Calculations on V_O with added Cl near the a-HfO2/a-In2O3 interface (1.0 Å into the amorphous HfO2 from interface 1) with HISS (remark: one site in one model; shallow levels aren't counted; includes a wider rearrangement of the stack) yield a stable charge with the Fermi level at the VBM of amorphous In2O3 of 3 e and a stable charge with the Fermi level at the CBM of amorphous In2O3 of 1 e.